Computed values

Within r²SCAN, an Al interstitial in intermetallic LiAl [Fd-3m] (Al-Li dumbbell on Li's site, oriented about ⟨10-1⟩) is found to have a ΔV_rel, 108-site supercell of 29.7 Å3. Within DD-r2SCAN, Ge on Al's site next to a vacancy of O in alpha-Al2O3 [R-3c] (in its lowest form at each charge) (remark: not checked against measurements) is found to have a V_rel (q = +1, EF = VBM) of 0.9 Å3, a relaxation volume ΔV_rel of the +1 charge state, Fermi energy at the conduction band edge of 9.0 Å3, a strain derivative of the defect formation energy, dE_f/dε, for biaxial tension in the (001) plane, q = +1, EF at the VBM of 63 meV/%, a lowest slope of formation energy vs. tensile strain among defect orientations, uniaxial stress along [100], charge +1, Fermi level at the valence band maximum of -25 meV/% and a max. dE_f/dε over orientations (uniaxial stress ∥ [100], tensile ε > 0, q = +1, EF = E_VBM) of 62 meV/%. The F–F complex (F_C–F_i) in 4H-SiC [P63mc] (in its lowest form at each charge) was studied in r²SCAN (remark: not checked against measurements), where its relaxation volume in charge state 0 equals 12.1 Å3, its dE_f/dε for biaxial strain in the (001) plane, tension positive, q = 0 equals -299 meV/%, its dE_f/dε for uniaxial stress ∥ [100] (ε > 0 in tension, q = 0, min. over orientations) equals -127 meV/% and its strain sensitivity of the defect formation energy under [100] uniaxial tensile stress, signed maximum over orientations (q = 0) equals -105 meV/%. Ga on Si's site next to P on Ge's site in zinc-blende SiGe [F-43m] (an ordered alloy, in its lowest form at each charge) was studied in HSE (remark: not checked against measurements), where its relaxation volume in charge state 0 equals -2.4 Å3, its dE_f/dε for biaxial strain in the (001) plane, tension positive, q = 0 equals 16 meV/%, its dE_f/dε for uniaxial stress ∥ [110] (ε > 0 in tension, q = 0, min. over orientations) equals 7 meV/% and its strain sensitivity of the defect formation energy under [110] uniaxial tensile stress, signed maximum over orientations (q = 0) equals 9 meV/%.